Relaxed structures from a DFT study of Al(C2H5)3 adsorbed on Al-terminated RuAl(100) precovered with 7.4 CO per nm²

They can include metastable forms and reference structures, such as a clean host or a free molecule. Learned potentials proposed many of the starting structures, and made any amorphous part.

A slab (Al49C14H15O8Ru36), relaxed in rev-vdW-DF2 with the first 48 atoms held:
122
Lattice="10.7907 0 0 -4.1503 9.9606 0 0 0 27.5" pbc="T T F"
Al 0 0 6
Al 4.15 0.83 6
Al 8.3 1.66 6
Al 1.66 2.49 6
Al 5.81 3.32 6
Al -0.83 4.15 6
Al 3.32 4.98 6
Al 7.471 5.81 6
Al 0.83 6.64 6
Al 4.98 7.471 6
Al -1.66 8.3 6
Al 2.49 9.131 6
Ru 2.075 0.415 7.496
Ru 6.225 1.245 7.496
Ru -0.415 2.075 7.496
Ru 3.735 2.905 7.496
Ru 7.886 3.735 7.496
Ru 1.245 4.565 7.496
Ru 5.395 5.395 7.496
Ru -1.245 6.225 7.496
Ru 2.905 7.056 7.496
Ru 7.055 7.886 7.496
Ru 0.415 8.716 7.496
Ru 4.565 9.546 7.496
Al 0 0 8.993
Al 4.15 0.83 8.993
Al 8.3 1.66 8.993
Al 1.66 2.49 8.993
Al 5.81 3.32 8.993
Al -0.83 4.15 8.993
Al 3.32 4.98 8.993
Al 7.471 5.81 8.993
Al 0.83 6.64 8.993
Al 4.98 7.471 8.993
Al -1.66 8.3 8.993
Al 2.49 9.131 8.993
Ru 2.075 0.415 10.489
Ru 6.225 1.245 10.489
Ru -0.415 2.075 10.489
Ru 3.735 2.905 10.489
Ru 7.886 3.735 10.489
Ru 1.245 4.565 10.489
Ru 5.395 5.395 10.489
Ru -1.245 6.225 10.489
Ru 2.905 7.056 10.489
Ru 7.055 7.886 10.489
Ru 0.415 8.716 10.489
Ru 4.565 9.546 10.489
Al 0.861 6.63 11.94
Al -1.675 8.323 11.939
Al 10.769 0.043 11.965
Al 4.133 0.836 11.963
Al 8.313 1.656 11.986
Al 1.608 2.496 11.979
Al 5.821 3.33 11.994
Al -0.85 4.145 12.011
Al 3.346 4.979 11.96
Al 7.477 5.784 12.018
Al 5.003 7.434 11.976
Al 2.502 9.119 11.952
Ru 6.232 1.242 13.439
Ru 0.41 8.702 13.432
Ru 2.006 0.447 13.505
Ru 3.708 2.908 13.462
Ru 1.273 4.58 13.501
Ru -1.204 6.285 13.477
Ru 2.976 7.005 13.506
Ru 7.059 7.934 13.47
Ru 4.572 9.522 13.489
Ru -0.537 2.144 13.678
Ru 5.498 5.295 13.707
Ru 7.846 3.672 13.775
Al 4.044 0.754 14.831
Al 0.899 6.701 14.793
Al 5.013 7.49 14.848
Al -1.614 8.399 14.831
Al 2.446 9.029 14.781
Al 1.665 2.51 14.854
Al -0.64 4.463 14.945
Al 3.29 4.947 14.881
Al 7.715 6.2 14.95
Al 6.601 9.952 14.87
Al 5.467 2.998 15.117
Al 8.027 1.196 15.165
C 6.697 4.505 15.274
C 9.071 2.771 15.391
C 5.796 1.157 15.614
O 7.103 5.191 16.343
O 6.687 0.203 16.362
O -1.209 3.525 16.381
C -1.848 8.061 16.814
C 10.696 0.086 16.886
C 1.549 2.603 16.894
C 3.542 4.809 16.883
C 5.198 7.391 16.874
H 0.683 7.545 16.927
H 2.411 7.175 17.18
H 3.532 0.408 17.547
C 1.513 7.584 17.682
O -2.031 7.838 17.929
O 10.689 0.146 18.034
O 1.449 2.677 18.032
O 3.756 4.713 18.008
O 5.306 7.311 18.011
Al 1.804 9.558 18.109
H 4.508 1.716 18.199
H 8.164 1.809 18.202
C 4.268 0.645 18.347
H 0.939 5.661 18.635
C 1.148 6.713 18.894
C 7.819 1.552 19.22
H 4.161 9.39 19.208
C 7.423 0.069 19.352
H 6.969 2.221 19.436
H 0.257 7.099 19.413
H 1.972 6.71 19.625
C 3.609 0.454 19.723
H 2.704 1.071 19.856
H 8.636 1.839 19.904
H -0.84 9.368 19.896
H 2.946 9.829 20.389
H 4.304 0.726 20.534

A slab (Al49C14H15O8Ru36), relaxed in rev-vdW-DF2 with the first 48 atoms held:
122
Lattice="10.7907 0 0 -4.1503 9.9606 0 0 0 27.5" pbc="T T F"
Al 0 0 6
Al 4.15 0.83 6
Al 8.3 1.66 6
Al 1.66 2.49 6
Al 5.81 3.32 6
Al -0.83 4.15 6
Al 3.32 4.98 6
Al 7.471 5.81 6
Al 0.83 6.64 6
Al 4.98 7.471 6
Al -1.66 8.3 6
Al 2.49 9.131 6
Ru 2.075 0.415 7.496
Ru 6.225 1.245 7.496
Ru -0.415 2.075 7.496
Ru 3.735 2.905 7.496
Ru 7.886 3.735 7.496
Ru 1.245 4.565 7.496
Ru 5.395 5.395 7.496
Ru -1.245 6.225 7.496
Ru 2.905 7.056 7.496
Ru 7.055 7.886 7.496
Ru 0.415 8.716 7.496
Ru 4.565 9.546 7.496
Al 0 0 8.993
Al 4.15 0.83 8.993
Al 8.3 1.66 8.993
Al 1.66 2.49 8.993
Al 5.81 3.32 8.993
Al -0.83 4.15 8.993
Al 3.32 4.98 8.993
Al 7.471 5.81 8.993
Al 0.83 6.64 8.993
Al 4.98 7.471 8.993
Al -1.66 8.3 8.993
Al 2.49 9.131 8.993
Ru 2.075 0.415 10.489
Ru 6.225 1.245 10.489
Ru -0.415 2.075 10.489
Ru 3.735 2.905 10.489
Ru 7.886 3.735 10.489
Ru 1.245 4.565 10.489
Ru 5.395 5.395 10.489
Ru -1.245 6.225 10.489
Ru 2.905 7.056 10.489
Ru 7.055 7.886 10.489
Ru 0.415 8.716 10.489
Ru 4.565 9.546 10.489
Al 5.808 3.312 11.94
Al -0.001 0.031 11.988
Al 4.159 0.817 11.967
Al 8.326 1.664 11.984
Al 1.64 2.487 11.997
Al -0.812 4.151 12.005
Al 3.284 4.971 11.98
Al 7.466 5.819 11.953
Al 0.835 6.614 11.987
Al 4.97 7.493 11.974
Al -1.659 8.312 11.952
Al 2.497 9.118 11.98
Ru 2.109 0.383 13.514
Ru 6.237 1.23 13.498
Ru 3.753 2.892 13.47
Ru 7.861 3.747 13.46
Ru 5.375 5.41 13.454
Ru -1.265 6.275 13.473
Ru 2.896 7.03 13.515
Ru 7.058 7.885 13.498
Ru 0.421 8.702 13.508
Ru 4.566 9.568 13.529
Ru -0.382 2.152 13.685
Ru 1.215 4.475 13.684
Al 5.807 3.327 14.738
Al 3.358 4.969 14.849
Al 7.373 5.848 14.833
Al 0.812 6.65 14.844
Al 4.972 7.482 14.84
Al -4.129 9.935 14.784
Al 4.223 0.791 14.853
Al 8.254 1.685 14.861
Al -1.659 8.305 14.878
Al 2.495 9.112 14.856
Al 1.955 2.282 14.972
Al -1.189 4.441 14.98
C 0.301 3.39 15.334
O 1.005 2.834 16.459
H 8.6 2.856 16.634
C 4.146 1.123 16.839
C 3.787 4.623 16.795
C 7.374 5.603 16.831
C 1.013 6.276 16.824
H 8.668 1.032 16.852
C 4.928 7.463 16.855
C -1.479 8.056 16.887
C 2.363 9.108 16.867
H -3.977 9.574 17.115
C 8.773 2.025 17.357
H 1.705 0.209 17.753
C 0.621 0.224 17.946
Al -0.048 2.106 17.901
O 4.069 4.458 17.899
O 1.195 6.074 17.94
O 4.111 1.292 17.98
O 7.353 5.49 17.979
O 4.864 7.422 18.005
O -1.297 7.816 17.998
O 2.291 9.07 18.017
H 6.691 2.178 18.112
C 7.731 2.144 18.478
H 7.902 3.059 19.063
H 7.803 1.295 19.174
H -3.511 8.434 19.313
C -3.842 9.485 19.277
H -0.178 4.226 19.366
C 0.186 3.195 19.533
H 2.314 3.731 19.471
H 5.87 9.49 19.5
H 0.808 0.051 20.106
C 1.597 3.235 20.141
H 1.991 2.222 20.329
H -0.518 2.771 20.276
H 1.63 3.775 21.101

A slab (Al49C14H15O8Ru36), relaxed in rev-vdW-DF2 with the first 48 atoms held:
122
Lattice="10.7907 0 0 -4.1503 9.9606 0 0 0 27.5" pbc="T T F"
Al 0 0 6
Al 4.15 0.83 6
Al 8.3 1.66 6
Al 1.66 2.49 6
Al 5.81 3.32 6
Al -0.83 4.15 6
Al 3.32 4.98 6
Al 7.471 5.81 6
Al 0.83 6.64 6
Al 4.98 7.471 6
Al -1.66 8.3 6
Al 2.49 9.131 6
Ru 2.075 0.415 7.496
Ru 6.225 1.245 7.496
Ru -0.415 2.075 7.496
Ru 3.735 2.905 7.496
Ru 7.886 3.735 7.496
Ru 1.245 4.565 7.496
Ru 5.395 5.395 7.496
Ru -1.245 6.225 7.496
Ru 2.905 7.056 7.496
Ru 7.055 7.886 7.496
Ru 0.415 8.716 7.496
Ru 4.565 9.546 7.496
Al 0 0 8.993
Al 4.15 0.83 8.993
Al 8.3 1.66 8.993
Al 1.66 2.49 8.993
Al 5.81 3.32 8.993
Al -0.83 4.15 8.993
Al 3.32 4.98 8.993
Al 7.471 5.81 8.993
Al 0.83 6.64 8.993
Al 4.98 7.471 8.993
Al -1.66 8.3 8.993
Al 2.49 9.131 8.993
Ru 2.075 0.415 10.489
Ru 6.225 1.245 10.489
Ru -0.415 2.075 10.489
Ru 3.735 2.905 10.489
Ru 7.886 3.735 10.489
Ru 1.245 4.565 10.489
Ru 5.395 5.395 10.489
Ru -1.245 6.225 10.489
Ru 2.905 7.056 10.489
Ru 7.055 7.886 10.489
Ru 0.415 8.716 10.489
Ru 4.565 9.546 10.489
Al 4.147 0.802 11.996
Al 8.297 1.654 11.959
Al 1.676 2.487 11.967
Al 5.807 3.313 11.968
Al -0.825 4.164 11.969
Al 3.312 4.998 11.978
Al 7.472 5.817 11.967
Al 0.829 6.669 12.007
Al 4.967 7.457 11.967
Al -1.621 8.305 12.005
Al 2.454 9.12 12.012
Al -4.146 9.958 11.962
Ru 2.053 0.415 13.518
Ru 6.219 1.243 13.51
Ru -0.393 2.081 13.458
Ru 3.734 2.932 13.497
Ru 7.884 3.746 13.468
Ru 1.247 4.547 13.51
Ru 5.401 5.383 13.492
Ru -1.255 6.218 13.523
Ru 2.914 7.067 13.537
Ru 7.042 7.883 13.464
Ru 4.578 9.527 13.489
Ru 0.418 8.719 13.806
Al 8.323 1.672 14.725
Al 10.768 0.009 14.845
Al 4.115 0.926 14.811
Al 5.827 3.319 14.843
Al -0.841 4.13 14.843
Al 0.841 6.546 14.842
Al 5.011 7.44 14.845
Al 1.66 2.493 14.864
Al 3.33 4.992 14.856
Al 7.463 5.804 14.853
Al -1.77 8.279 14.867
Al 2.61 9.177 14.938
Al 0.654 8.719 16.625
C 10.573 0.379 16.806
C -0.985 3.717 16.812
C 7.574 5.576 16.835
C 5.339 7.447 16.837
C -2.225 8.269 16.838
H 3.636 8.694 16.772
C 1.774 2.678 16.869
C 5.782 3.346 16.852
C 3.399 5.155 16.855
H 1.097 6.056 16.962
C 2.703 9.154 17.147
H 2.924 0.503 17.195
H 7.663 1.235 17.18
H -0.586 6.45 17.206
H 4.518 1.233 17.251
C 0.427 6.832 17.411
C 3.949 0.33 17.561
C 7.242 0.482 17.874
O 10.502 0.531 17.949
O -1.085 3.486 17.939
H 2.448 8.393 17.912
O 1.778 2.786 18.018
O 5.731 3.378 18.004
O 3.434 5.25 18.005
O 7.641 5.51 17.988
O 5.498 7.44 17.981
O -2.521 8.252 17.955
H 6.392 0.961 18.37
H 8.01 0.292 18.639
C 0.668 6.753 18.933
C 3.904 0.306 19.101
H 1.669 7.104 19.229
H 0.571 5.718 19.297
H 3.596 1.283 19.507
H -0.071 7.365 19.47
H -0.976 9.523 19.453
H 4.875 0.052 19.551

A slab (Al49C14H15O8Ru36), relaxed in rev-vdW-DF2 with the first 48 atoms held:
122
Lattice="10.7907 0 0 -4.1503 9.9606 0 0 0 27.5" pbc="T T F"
Al 0 0 6
Al 4.15 0.83 6
Al 8.3 1.66 6
Al 1.66 2.49 6
Al 5.81 3.32 6
Al -0.83 4.15 6
Al 3.32 4.98 6
Al 7.471 5.81 6
Al 0.83 6.64 6
Al 4.98 7.471 6
Al -1.66 8.3 6
Al 2.49 9.131 6
Ru 2.075 0.415 7.496
Ru 6.225 1.245 7.496
Ru -0.415 2.075 7.496
Ru 3.735 2.905 7.496
Ru 7.886 3.735 7.496
Ru 1.245 4.565 7.496
Ru 5.395 5.395 7.496
Ru -1.245 6.225 7.496
Ru 2.905 7.056 7.496
Ru 7.055 7.886 7.496
Ru 0.415 8.716 7.496
Ru 4.565 9.546 7.496
Al 0 0 8.993
Al 4.15 0.83 8.993
Al 8.3 1.66 8.993
Al 1.66 2.49 8.993
Al 5.81 3.32 8.993
Al -0.83 4.15 8.993
Al 3.32 4.98 8.993
Al 7.471 5.81 8.993
Al 0.83 6.64 8.993
Al 4.98 7.471 8.993
Al -1.66 8.3 8.993
Al 2.49 9.131 8.993
Ru 2.075 0.415 10.489
Ru 6.225 1.245 10.489
Ru -0.415 2.075 10.489
Ru 3.735 2.905 10.489
Ru 7.886 3.735 10.489
Ru 1.245 4.565 10.489
Ru 5.395 5.395 10.489
Ru -1.245 6.225 10.489
Ru 2.905 7.056 10.489
Ru 7.055 7.886 10.489
Ru 0.415 8.716 10.489
Ru 4.565 9.546 10.489
Al -1.662 8.299 11.936
Al -0.006 0.027 11.977
Al 4.164 0.831 11.958
Al 8.328 1.674 11.994
Al 1.652 2.506 12.006
Al 5.814 3.322 11.957
Al -0.827 4.131 11.997
Al 3.296 4.972 11.986
Al 7.456 5.805 11.963
Al 0.837 6.606 11.979
Al 4.963 7.473 11.975
Al 2.51 9.133 11.975
Ru 2.098 0.396 13.463
Ru 6.229 1.248 13.512
Ru 3.775 2.903 13.489
Ru 7.842 3.747 13.516
Ru 5.38 5.399 13.504
Ru -1.264 6.24 13.463
Ru 2.889 7.038 13.51
Ru 7.041 7.883 13.474
Ru 0.434 8.7 13.461
Ru 4.583 9.561 13.523
Ru -0.362 2.145 13.698
Ru 1.179 4.508 13.677
Al -1.657 8.298 14.742
Al 4.227 0.757 14.841
Al 8.267 1.666 14.827
Al 3.333 4.969 14.844
Al 7.406 5.861 14.847
Al 0.805 6.671 14.85
Al 4.965 7.475 14.848
Al 2.503 9.124 14.841
Al -4.11 9.923 14.806
Al 5.804 3.327 14.871
Al 2.038 2.244 14.998
Al -1.14 4.354 14.962
C 0.54 3.299 15.328
O -0.227 3.758 16.459
C 4.089 0.622 16.848
C 3.148 5.262 16.831
C 7.73 5.849 16.834
C 0.325 6.737 16.82
C 5.196 7.569 16.844
C 2.497 8.901 16.845
H -0.041 0.252 16.931
H 8.257 1.125 16.917
C 5.548 3.437 16.879
H 7.759 2.839 17.122
H 1.526 1.065 17.169
C 8.315 2.014 17.607
C 0.551 0.885 17.66
Al -0.56 2.553 17.915
O 0.086 6.807 17.942
O 4.041 0.542 17.998
O 5.332 3.536 18.006
O 3.09 5.495 17.955
O 7.886 5.825 17.977
O 5.284 7.618 17.992
O 2.48 8.721 17.983
H -2.844 9.054 18.729
H 6.564 1.304 18.79
C 0.782 0.045 18.924
C 7.611 1.617 18.916
H 8.138 0.789 19.416
H 6.475 9.758 19.426
H 1.415 4.773 19.502
H 1.391 0.612 19.645
H 7.616 2.47 19.612
C -0.335 3.469 19.654
H -1.025 4.33 19.727
H 1.824 3.105 19.925
C 1.076 3.903 20.078
H -0.725 2.739 20.39
H 1.129 4.188 21.142

A slab (Al49C14H15O8Ru36), relaxed in rev-vdW-DF2 with the first 48 atoms held:
122
Lattice="10.7907 0 0 -4.1503 9.9606 0 0 0 27.5" pbc="T T F"
Al 0 0 6
Al 4.15 0.83 6
Al 8.3 1.66 6
Al 1.66 2.49 6
Al 5.81 3.32 6
Al -0.83 4.15 6
Al 3.32 4.98 6
Al 7.471 5.81 6
Al 0.83 6.64 6
Al 4.98 7.471 6
Al -1.66 8.3 6
Al 2.49 9.131 6
Ru 2.075 0.415 7.496
Ru 6.225 1.245 7.496
Ru -0.415 2.075 7.496
Ru 3.735 2.905 7.496
Ru 7.886 3.735 7.496
Ru 1.245 4.565 7.496
Ru 5.395 5.395 7.496
Ru -1.245 6.225 7.496
Ru 2.905 7.056 7.496
Ru 7.055 7.886 7.496
Ru 0.415 8.716 7.496
Ru 4.565 9.546 7.496
Al 0 0 8.993
Al 4.15 0.83 8.993
Al 8.3 1.66 8.993
Al 1.66 2.49 8.993
Al 5.81 3.32 8.993
Al -0.83 4.15 8.993
Al 3.32 4.98 8.993
Al 7.471 5.81 8.993
Al 0.83 6.64 8.993
Al 4.98 7.471 8.993
Al -1.66 8.3 8.993
Al 2.49 9.131 8.993
Ru 2.075 0.415 10.489
Ru 6.225 1.245 10.489
Ru -0.415 2.075 10.489
Ru 3.735 2.905 10.489
Ru 7.886 3.735 10.489
Ru 1.245 4.565 10.489
Ru 5.395 5.395 10.489
Ru -1.245 6.225 10.489
Ru 2.905 7.056 10.489
Ru 7.055 7.886 10.489
Ru 0.415 8.716 10.489
Ru 4.565 9.546 10.489
Al 10.768 0.004 12.013
Al 4.149 0.841 11.97
Al 8.316 1.641 12.009
Al 1.649 2.486 11.985
Al 5.818 3.311 11.967
Al -0.83 4.137 11.985
Al 3.316 4.967 11.964
Al 7.476 5.816 11.973
Al 0.82 6.627 11.962
Al 4.984 7.505 11.983
Al -1.678 8.301 11.967
Al 2.523 9.147 11.979
Ru 0.392 8.708 13.447
Ru 2.094 0.418 13.522
Ru 6.217 1.258 13.505
Ru 3.736 2.906 13.494
Ru 7.879 3.755 13.52
Ru 1.248 4.57 13.5
Ru 5.396 5.375 13.466
Ru -1.246 6.222 13.499
Ru 2.896 7.041 13.46
Ru 7.066 7.885 13.513
Ru -0.406 2.077 13.555
Ru 4.578 9.562 13.758
Al 2.398 9.101 14.749
Al 3.318 4.984 14.841
Al 0.832 6.642 14.836
Al 4.987 7.381 14.771
Al -1.644 8.286 14.844
Al 0.105 0.003 14.917
Al 4.156 0.826 14.856
Al 8.271 1.758 14.881
Al 1.677 2.513 14.863
Al 5.786 3.329 14.853
Al -0.819 4.16 14.857
Al 7.466 5.817 14.861
Al 4.737 9.77 16.645
H 1.053 0.081 16.788
C 4.329 0.498 16.832
H 7.871 2.506 16.78
C 3.333 5.157 16.836
C 0.934 6.816 16.827
C -1.623 8.078 16.839
C 1.997 2.561 16.858
C 5.54 3.308 16.855
C -0.77 4.342 16.86
C 7.199 5.805 16.854
H 3.191 7.775 17.047
C 0.049 0.225 17.243
H 6.883 1.175 17.306
C 7.931 1.516 17.291
H -0.022 1.317 17.364
H 4.791 7.429 17.642
C 4.003 8.212 17.654
O 4.433 0.377 17.978
O 2.18 2.591 17.997
O 5.39 3.299 17.999
O -0.727 4.455 18.007
O 3.322 5.191 17.989
O 7.092 5.817 18.004
O 0.952 6.859 17.98
O -1.587 7.944 17.985
H 6.764 8.433 18.593
C 6.783 9.529 18.639
C 8.356 1.861 18.735
H 9.415 2.137 18.817
H 7.767 2.71 19.12
C 3.482 8.368 19.092
H 2.654 9.092 19.143
H -3.075 9.827 19.143
H 5.953 9.845 19.28
H 8.176 1.013 19.408
H 3.098 7.411 19.478
H 4.265 8.704 19.786

A slab (Al49C14H15O8Ru36), relaxed in rev-vdW-DF2 with the first 48 atoms held:
122
Lattice="10.7907 0 0 -4.1503 9.9606 0 0 0 27.5" pbc="T T F"
Al 0 0 6
Al 4.15 0.83 6
Al 8.3 1.66 6
Al 1.66 2.49 6
Al 5.81 3.32 6
Al -0.83 4.15 6
Al 3.32 4.98 6
Al 7.471 5.81 6
Al 0.83 6.64 6
Al 4.98 7.471 6
Al -1.66 8.3 6
Al 2.49 9.131 6
Ru 2.075 0.415 7.496
Ru 6.225 1.245 7.496
Ru -0.415 2.075 7.496
Ru 3.735 2.905 7.496
Ru 7.886 3.735 7.496
Ru 1.245 4.565 7.496
Ru 5.395 5.395 7.496
Ru -1.245 6.225 7.496
Ru 2.905 7.056 7.496
Ru 7.055 7.886 7.496
Ru 0.415 8.716 7.496
Ru 4.565 9.546 7.496
Al 0 0 8.993
Al 4.15 0.83 8.993
Al 8.3 1.66 8.993
Al 1.66 2.49 8.993
Al 5.81 3.32 8.993
Al -0.83 4.15 8.993
Al 3.32 4.98 8.993
Al 7.471 5.81 8.993
Al 0.83 6.64 8.993
Al 4.98 7.471 8.993
Al -1.66 8.3 8.993
Al 2.49 9.131 8.993
Ru 2.075 0.415 10.489
Ru 6.225 1.245 10.489
Ru -0.415 2.075 10.489
Ru 3.735 2.905 10.489
Ru 7.886 3.735 10.489
Ru 1.245 4.565 10.489
Ru 5.395 5.395 10.489
Ru -1.245 6.225 10.489
Ru 2.905 7.056 10.489
Ru 7.055 7.886 10.489
Ru 0.415 8.716 10.489
Ru 4.565 9.546 10.489
Al 4.148 0.833 11.982
Al 8.293 1.665 11.974
Al 1.668 2.502 11.976
Al 5.802 3.314 11.984
Al -0.826 4.138 11.968
Al 3.334 4.982 11.987
Al 7.462 5.808 11.969
Al 0.832 6.643 11.974
Al 4.967 7.46 11.975
Al -1.652 8.311 11.964
Al 2.5 9.132 11.981
Al 6.636 9.957 11.969
Ru 2.061 0.433 13.494
Ru 6.21 1.237 13.522
Ru -0.401 2.054 13.511
Ru 3.734 2.907 13.541
Ru 7.872 3.752 13.515
Ru 1.26 4.576 13.506
Ru 5.41 5.381 13.538
Ru -1.25 6.224 13.479
Ru 2.885 7.054 13.529
Ru 7.055 7.882 13.484
Ru 0.433 8.717 13.515
Ru 4.574 9.546 13.525
Al 8.294 1.671 14.774
Al -0.821 4.147 14.759
Al 4.976 7.462 14.787
Al -1.658 8.31 14.757
Al 4.133 0.82 14.86
Al 1.656 2.504 14.868
Al 5.811 3.305 14.884
Al 3.327 4.989 14.874
Al 7.479 5.826 14.867
Al 0.808 6.637 14.865
Al 2.505 9.13 14.873
Al -4.146 9.95 14.869
C -3.716 9.573 16.774
C 3.872 0.804 16.858
C 1.409 2.656 16.863
C 5.973 3.216 16.896
C 3.383 5.004 16.892
C 7.774 6.007 16.862
C 0.545 6.514 16.868
C 2.364 9.2 16.89
H 9.514 1.362 17.884
O -3.441 9.356 17.895
O 3.757 0.829 18.004
O 1.311 2.743 18.007
O 6.034 3.177 18.045
O 3.39 4.953 18.042
O 7.97 6.092 17.993
O 0.425 6.449 18.011
O 2.175 9.256 18.023
H 4.625 8.148 18.126
H 8.099 1.067 18.911
C 9.097 1.533 18.896
H 5.458 6.779 18.876
H 8.946 2.624 18.989
C 5.003 7.761 19.096
H -1.267 8.443 19.454
H 3.027 6.943 19.703
Al 6.368 9.009 19.829
C 9.998 0.961 20
H 0.125 1.567 20.094
C 3.841 7.579 20.09
H 3.385 8.542 20.37
C -1.515 8.763 20.479
H -1.431 9.861 20.499
H -2.957 7.184 20.873
C -2.92 8.288 20.895
H 9.485 1.072 20.975
H 4.191 7.106 21.021
H -0.724 8.365 21.136
H -3.091 8.561 21.953

A slab (Al49C14H15O8Ru36), relaxed in rev-vdW-DF2 with the first 48 atoms held:
122
Lattice="10.7907 0 0 -4.1503 9.9606 0 0 0 32.5" pbc="T T F"
Al 0 0 6
Al 4.15 0.83 6
Al 8.3 1.66 6
Al 1.66 2.49 6
Al 5.81 3.32 6
Al -0.83 4.15 6
Al 3.32 4.98 6
Al 7.471 5.81 6
Al 0.83 6.64 6
Al 4.98 7.471 6
Al -1.66 8.3 6
Al 2.49 9.131 6
Ru 2.075 0.415 7.496
Ru 6.225 1.245 7.496
Ru -0.415 2.075 7.496
Ru 3.735 2.905 7.496
Ru 7.886 3.735 7.496
Ru 1.245 4.565 7.496
Ru 5.395 5.395 7.496
Ru -1.245 6.225 7.496
Ru 2.905 7.056 7.496
Ru 7.055 7.886 7.496
Ru 0.415 8.716 7.496
Ru 4.565 9.546 7.496
Al 0 0 8.993
Al 4.15 0.83 8.993
Al 8.3 1.66 8.993
Al 1.66 2.49 8.993
Al 5.81 3.32 8.993
Al -0.83 4.15 8.993
Al 3.32 4.98 8.993
Al 7.471 5.81 8.993
Al 0.83 6.64 8.993
Al 4.98 7.471 8.993
Al -1.66 8.3 8.993
Al 2.49 9.131 8.993
Ru 2.075 0.415 10.489
Ru 6.225 1.245 10.489
Ru -0.415 2.075 10.489
Ru 3.735 2.905 10.489
Ru 7.886 3.735 10.489
Ru 1.245 4.565 10.489
Ru 5.395 5.395 10.489
Ru -1.245 6.225 10.489
Ru 2.905 7.056 10.489
Ru 7.055 7.886 10.489
Ru 0.415 8.716 10.489
Ru 4.565 9.546 10.489
Al 4.14 0.834 11.984
Al 8.296 1.672 11.97
Al 1.669 2.499 11.982
Al 5.802 3.31 11.981
Al -0.824 4.139 11.971
Al 3.33 4.975 11.985
Al 7.466 5.811 11.968
Al 0.826 6.637 11.972
Al 4.972 7.457 11.968
Al -1.651 8.313 11.968
Al 2.494 9.132 11.971
Al -4.144 9.959 11.967
Ru 2.064 0.43 13.519
Ru 6.21 1.234 13.513
Ru -0.4 2.056 13.512
Ru 3.736 2.904 13.545
Ru 7.871 3.752 13.512
Ru 1.262 4.574 13.517
Ru 5.408 5.378 13.518
Ru -1.251 6.222 13.49
Ru 2.886 7.053 13.507
Ru 7.056 7.885 13.49
Ru 0.436 8.716 13.507
Ru 4.572 9.547 13.485
Al 8.294 1.663 14.762
Al -0.822 4.144 14.764
Al 4.973 7.465 14.763
Al -1.651 8.305 14.764
Al 4.139 0.818 14.868
Al 1.659 2.504 14.882
Al 5.814 3.304 14.881
Al 3.333 4.991 14.871
Al 7.475 5.827 14.865
Al 0.81 6.64 14.862
Al 2.51 9.13 14.862
Al 6.638 9.943 14.866
C 4.054 0.598 16.873
C 1.583 2.59 16.899
C 5.904 3.159 16.893
C 3.471 5.227 16.873
C 7.463 5.967 16.886
C 0.616 6.652 16.876
C 2.724 9.115 16.875
C 6.571 9.784 16.882
O 4.023 0.498 18.021
O 5.937 3.105 18.044
O 3.537 5.346 18.018
O 7.428 6.009 18.036
O 0.565 6.674 18.027
O 2.793 9.093 18.025
O 6.541 9.725 18.033
O 1.559 2.611 18.051
H -1.708 7.89 19.435
H -2.074 9.535 19.988
C -1.942 8.496 20.327
H 6.744 7.952 20.368
H -1.044 8.483 20.964
C -3.184 7.975 21.066
H 7.744 6.909 21.332
H 2.257 1.373 21.757
H 4.679 6.732 21.96
Al 6.926 8.897 22.678
C 2.325 1.184 22.839
H 3.16 0.481 22.986
C 4.892 6.725 23.042
H 5.675 5.967 23.204
H 0.206 1.38 23.29
H 2.617 2.134 23.317
C 1.01 0.627 23.407
H 4.5 8.832 23.419
H 3.983 6.362 23.548
C 5.332 8.111 23.546
H 1.095 0.505 24.504
H 5.494 8.082 24.64
